Calculated properties

* Ag2In2Si in Cm: PET-OMAD-S (machine-learned potential) lowest ω$_{opt}$(Γ) (< 0 if imaginary) 58.64 cm-1
* molybdenum tungsten oxide (MoWO$_{6}$) in P4/mmm, ε$_{biax}$ = +1.5% in the (001) plane: DFT (PBEsol) lowest ω$_{opt}$(Γ) (< 0 if imaginary) -422.5 cm-1
* wurtzite ZnO, ε$_{biax}$ = -1.6% in the (0001) plane: DFT (PBE) lowest ω$_{opt}$(Γ) (< 0 if imaginary) 86.44 cm-1
* GaB$_{2}$Al$_{3}$N$_{6}$ in P31m: PET-OMat-S (machine-learned potential) lowest ω$_{opt}$(Γ) (< 0 if imaginary) 202.4 cm-1
* cadmium beryllium telluride (Cd$_{4}$BeTe$_{5}$) in R3m: PET-MAD-S 1.6 (machine-learned potential) lowest ω$_{opt}$(Γ) (< 0 if imaginary) 18.65 cm-1
* SiGe$_{7}$ in P3m1: MACE-MPA-0 (machine-learned potential) lowest ω$_{opt}$(Γ) (< 0 if imaginary) 58.33 cm-1
* V2TaMoP4 in P-6m2: MACE-MPA-0 (machine-learned potential) lowest ω$_{opt}$(Γ) (< 0 if imaginary) 57.83 cm-1
* TiSiO4 in Cmmm: rigid-ion Morse (force field) lowest ω$_{opt}$(Γ) (< 0 if imaginary) 38.32 cm-1
* PdAu intermetallic in R$\bar{3}$m: PET-MAD-S 1.6 (machine-learned potential) lowest ω$_{opt}$(Γ) (< 0 if imaginary) 92.08 cm-1
* InGa2P3 in I-4m2, -3.6% uniaxial strain along [100], other dimensions held: DFT (PBEsol) lowest ω$_{opt}$(Γ) (< 0 if imaginary) 67.33 cm-1
* lead tin titanium oxide (Pb$_{2}$SnTiO$_{6}$) in Fm$\bar{3}$m, under 3 GPa pressure: DFT (PBEsol) lowest ω$_{opt}$(Γ) (< 0 if imaginary) -144.5 cm-1, average high-frequency dielectric constant 7.122
* zinc-blende GaAs in F-43m, +1.5% biaxial strain in the (110) plane, other dimensions held: GFN1-xTB (tight binding) lowest ω$_{opt}$(Γ) (< 0 if imaginary) 198.6 cm-1
* SnSi7 in Pm, -0.75% biaxial strain in the (100) plane: PET-OMat-S (machine-learned potential) lowest ω$_{opt}$(Γ) (< 0 if imaginary) 55.23 cm-1
* w-InN, -1.5% [0001] uniaxial strain: DFT (PBEsol) lowest ω$_{opt}$(Γ) (< 0 if imaginary) 84.54 cm-1
* hafnium silicide (HfSi) in Cmmm: PET-OMAD-S (machine-learned potential) lowest ω$_{opt}$(Γ) (< 0 if imaginary) 103.7 cm-1
* RbK2Mn2F7 in I4/mmm, +1.5% biaxial strain in the (001) plane: MACE-MPA-0 (machine-learned potential) (remark: not the ground state) lowest ω$_{opt}$(Γ) (< 0 if imaginary) 57.28 cm-1
* W6CoCu in Pm-3: MACE-MPA-0 (machine-learned potential) lowest ω$_{opt}$(Γ) (< 0 if imaginary) 72.63 cm-1
* copper scandium aluminum oxide (Cu$_{2}$ScAlO$_{4}$) in P2/m: MACE-MPA-0 (machine-learned potential) lowest ω$_{opt}$(Γ) (< 0 if imaginary) 91.28 cm-1
* Ga$_{4}$TeSe$_{2}$S in P3m1: PBE+D3(BJ) lowest ω$_{opt}$(Γ) (< 0 if imaginary) 15.72 cm-1
* lithium ruthenium iridium oxide (Li$_{4}$RuIrO$_{6}$) in C2: SevenNet-l3i5 (machine-learned potential) lowest ω$_{opt}$(Γ) (< 0 if imaginary) 105.8 cm-1
* TiTaRu$_{4}$ intermetallic in F$\bar{4}$3m: MACE-MPA-0 (machine-learned potential) lowest ω$_{opt}$(Γ) (< 0 if imaginary) -68.32 cm-1
* sodium niobium sulfide (NaNbS$_{2}$) in P6$_{3}$/mmc, ε$_{biax}$ = -2.25% in the (0001) plane: PET-MAD-S 1.6 (machine-learned potential) lowest ω$_{opt}$(Γ) (< 0 if imaginary) 57.16 cm-1
* barium zirconium telluride (BaZrTe$_{3}$) in Pnma: DFT (PBEsol) lowest ω$_{opt}$(Γ) (< 0 if imaginary) 31.62 cm-1
* LuTaO4 in P-4m2: DFT (PBEsol) lowest ω$_{opt}$(Γ) (< 0 if imaginary) -126.2 cm-1